Within rev-vdW-DF2//r²SCAN+rVV10, the reaction O-[C8H11O2Si]* + HfCp(NMe2)3 → O-Hf(C5H5)(NMe2)2* + [C8H11O2Si]NMe2* (HfCp(NMe2)3 = (cyclopentadienyl)tris(dimethylamido)hafnium) at a full inhibitor layer of trimethoxy(phenyl)silane (bound by SiPh(OMe)3 + H* → SiC8H11O2* + CH4O; 2.5 per nm²), less one molecule per cell, on amorphous HfO₂ with 6.7 OH per 100 Å² of surface (A = 1.19 nm² per cell) (remark: not checked against measurements; a spectator ligand has slipped on or left its metal; one patch of a glass that a learned potential made; other bonds change too; the reference layer relaxed to a lower form) is found to have an E(adsorbed products) − E(separated reactants) of 0.92 eV.
The reaction [C7H5O2]* + MoO2Cl2 → Cl* + [C7H5O2]MoO2Cl at a full inhibitor layer of benzoic acid (bound by PhCOOH + OH* → C7H5O2* + H2O; 3.4 per nm²), less one molecule per cell, on amorphous SiO2 with 4.1 OH per nm² (1.45 nm² cell) was studied in ωB97M-V//r²SCAN+rVV10 (remark: not checked against measurements; one patch of a glass that a learned potential made; the slab has a lower form), where its overall reaction energy, separated reactants to separated products equals 0.82 eV.
MoF6 adsorbed on a full inhibitor layer of butanethiol (bound by BuSH → C4H9S* + ½ H2; 6.1 per nm²), less one molecule per cell, on bare W(110) surface (A = 1.48 nm² per cell) was studied in r²SCAN+rVV10 (remark: the inhibitors move aside, over an unknown barrier; the reference layer relaxed to a lower form), where its nearest-neighbour distance from the molecule's Mo to surface W equals 2.84 Å, its nearest-neighbour distance from the molecule's F to surface W equals 2.05 Å, its height of the precursor Mo atom above the topmost heavy atom of the undisturbed layer equals -4.5 Å and its net Bader charge on the adsorbed molecule equals -2.17 e.
Within optB88-vdW//r²SCAN+rVV10, the reaction [C8H17O3P]H* + MoCl5 → [C8H17O3P]MoCl4* + HCl at a full inhibitor layer of octylphosphonic acid (bound by OctPO3H2 → PC8H18O3* + ½ H2; 5.0 per nm²), less one molecule per cell, on clean (100) surface of TiN (A = 1.78 nm² per cell) (remark: not checked against measurements; an unconfirmed saddle; the adsorbed precursor is ionized, so this holds only at about one per cell) is found to have an activation barrier from the adsorbed state of 1.74 eV.
Within r²SCAN+rVV10, tris(tert-butoxy)(hydroxy)silane adsorbed on a full inhibitor layer of aniline (bound by aniline → C6H6N* + ½ H2; 1.9 per nm²), less one molecule per cell, on bare Ru(0001) surface (A = 1.57 nm² per cell) (remark: not checked against measurements) is found to have an adsorption energy for molecular (undissociated) adsorption, negative if favourable of -1.89 eV.
The reaction Ru(EtCp)(dmpd) → C14H19Ru* + H* (by C-H scission; Ru(EtCp)(dmpd) = (2,4-dimethylpentadienyl)(ethylcyclopentadienyl)ruthenium) at a full inhibitor layer of 3-hexyne (bound by hexyne → C6H9* + ½ H2; 2.7 per nm²) on bare Cu(111) surface (in-plane cell area 1.48 nm², pressure of the gas 10 Pa) was studied in transition-state theory on r²SCAN+rVV10 (remark: not checked against measurements; a product has no bond to the surface, and might desorb; an unconfirmed saddle; assumes that the H is carried off; the inhibitors move aside, over an unknown barrier; with estimated vibrations), where its log10 of net reaction events per site per second at 150 °C, disregarding competing reactions equals -13.9, its log10 of net reaction events per site per second at 250 °C, disregarding competing reactions equals -11.4 and its log10 of net reaction events per site per second at 350 °C, disregarding competing reactions equals -9.7.
Within transition-state theory on r²SCAN+rVV10, tricarbonyl(trimethylenemethane)ruthenium adsorbed on clean CoSi₂(111) terminated by a Si-Co-Si trilayer (in-plane cell area 1.10 nm², pressure of the gas 10 Pa) (remark: not checked against measurements; a lower, reacted state exists; includes a rearrangement of the surface; the adsorbed molecule has a nearly broken bond) is found to have a base-10 logarithm of the equilibrium fractional coverage of the intact adsorbate at 250 °C, without reactions of 0.0.
Bis(ethylcyclopentadienyl)ruthenium adsorbed on Si₀.₅Ge₀.₅(100)-(2×1) with the dangling bond of each dimer atom saturated by one H (A = 1.22 nm² per cell) was studied in r²SCAN+rVV10 (remark: one random arrangement of the alloy), where its shift in the slab cell's dipole moment caused by adsorption (positive end towards vacuum counted as positive) equals 0.20 e Å, its zero-point energy (ZPE) contribution to the adsorption energy equals 0.00 eV and its harmonic adsorption entropy at 250 °C and 1 bar equals -177 J/(mol K).